crystal	symmetry	theory	result
C9H10N3O9Sm	P-1	r2SCAN+rVV10	avg. Bader vol. (Sm) 14.7 Å3; avg. Bader vol. (C) 8.9 Å3; avg. Bader vol. (O) 16.7 Å3; avg. Bader vol. (N) 13.5 Å3; avg. Bader vol. (H) 3.3 Å3
Mg2BiLi3O6	C2/m, monoclinic	r2SCAN meta-GGA	avg. Bader vol. (Li) 3.1 Å3; avg. Bader vol. (Bi) 12.0 Å3; avg. Bader vol. (Mg) 4.5 Å3; avg. Bader vol. (O) 14.8 Å3
Pt3Ru3Nb2	Pmmm, orthorhombic	r2SCAN meta-GGA	avg. Bader vol. (Nb) 11.7 Å3; avg. Bader vol. (Ru) 14.8 Å3; avg. Bader vol. (Pt) 17.2 Å3
TaLiRb2Se4	Fddd, orthorhombic	r2SCAN+rVV10	avg. Bader vol. (Rb) 29.9 Å3; avg. Bader vol. (Li) 3.7 Å3; avg. Bader vol. (Ta) 16.1 Å3; avg. Bader vol. (Se) 43.5 Å3
Ir2CoMo	Amm2, orthorhombic	r2SCAN meta-GGA	avg. Bader vol. (Mo) 12.1 Å3; avg. Bader vol. (Co) 10.6 Å3; avg. Bader vol. (Ir) 16.0 Å3
GaCu3La2Ge4	P-4m2, tetragonal	r2SCAN meta-GGA	avg. Bader vol. (La) 21.7 Å3; avg. Bader vol. (Cu) 14.9 Å3; avg. Bader vol. (Ga) 16.7 Å3; avg. Bader vol. (Ge) 20.2 Å3
Bi4RhNiLa2	P-4m2, tetragonal	r2SCAN+rVV10	avg. Bader vol. (La) 23.0 Å3; avg. Bader vol. (Ni) 15.7 Å3; avg. Bader vol. (Rh) 20.5 Å3; avg. Bader vol. (Bi) 32.1 Å3
Ru4FeSr10O20	I4/m, tetragonal	r2SCAN+U	avg. Bader vol. (Sr) 16.4 Å3; avg. Bader vol. (Fe) 7.2 Å3; avg. Bader vol. (Ru) 10.0 Å3; avg. Bader vol. (O) 13.5 Å3
PtRh3Y2Si4	P-4m2, tetragonal	r2SCAN meta-GGA	avg. Bader vol. (Y) 14.6 Å3; avg. Bader vol. (Rh) 20.6 Å3; avg. Bader vol. (Pt) 22.2 Å3; avg. Bader vol. (Si) 13.0 Å3
Y2LaLi3Te6	C2/m, monoclinic	r2SCAN+rVV10	avg. Bader vol. (Li) 4.3 Å3; avg. Bader vol. (La) 22.9 Å3; avg. Bader vol. (Y) 16.4 Å3; avg. Bader vol. (Te) 47.4 Å3
Ba2MnH6P4O16	P21/c, monoclinic	r2SCAN+U	avg. Bader vol. (Ba) 24.1 Å3; avg. Bader vol. (Mn) 10.3 Å3; avg. Bader vol. (H) 1.3 Å3; avg. Bader vol. (P) 2.8 Å3; avg. Bader vol. (O) 15.7 Å3
PdYSi	Imm2, orthorhombic	r2SCAN meta-GGA	avg. Bader vol. (Y) 14.8 Å3; avg. Bader vol. (Pd) 22.1 Å3; avg. Bader vol. (Si) 19.4 Å3